Simulation summary

B3LYP-D4/C-PCM with no outer waters run on aqueous [In(C3H5NO2S)(H2O)4]⁺ ion, distorted octahedral, singlet, ligand bound by 1 amine N and 1 thiol S; ligand, in any protonation state: L-cysteinate finished: length of the bond between In and the amine N of the ligand = 2.283 Å, bond length from In to the ligand's thiol S = 2.453 Å, shortest In–OH2 bond length = 2.264 Å, maximum In–O(water) bond length = 2.303 Å